DFT-r2SCAN run on orthorhombic CuNi2AuIn2 in Cmmm, -1.5% uniaxial strain along [001] finished: longest distance from Au to its first shell of neighbours = 3.510 Å, mean transverse strain = 0.387 %
DFT-r2SCAN run on AuAl in P21/m, +0.5% uniaxial strain along [001] finished: longest distance from Au to its first shell of neighbours = 3.323 Å